short-circuited TiN(111)/Al0.67Sc0.33N(0001)/TiN(111) capacitor with a wurtzite film and Ti-terminated electrodes, 8 cation planes thick, ordered alloy with zigzag chains of the rarer cation, rock-salt TiN strained to fit the film, abrupt single-domain model, polarized from bottom to top, with one N moved from the film's outermost layer into the electrode at the bottom interface, one per 55 Å², neutral cell, planes counted from the interface that the polarization points away from / r2SCAN+rVV10 (remark: not checked against measurements; the electrode is strained by up to 5.6%) / layer-resolved out-of-plane cation–anion polar shift (cation layer 1) 0.65 angstrom / layer-resolved out-of-plane cation–anion polar shift (cation layer 2) 0.54 angstrom / layer-resolved out-of-plane cation–anion polar shift (cation layer 3) 0.53 angstrom / layer-resolved out-of-plane cation–anion polar shift (cation layer 4) 0.54 angstrom / layer-resolved out-of-plane cation–anion polar shift (cation layer 5) 0.54 angstrom / layer-resolved out-of-plane cation–anion polar shift (cation layer 6) 0.54 angstrom